First-principles data

compound & symmetry & method & remark & energy of mixing from InGaN2 and InAlN2 in the R3m structure [meV/atom] \\
\hline
In3AlGa2N6 & Cm, monoclinic & GGA-PBE & doubtful: it includes the strain energy of another functional's geometry & -0.733 \\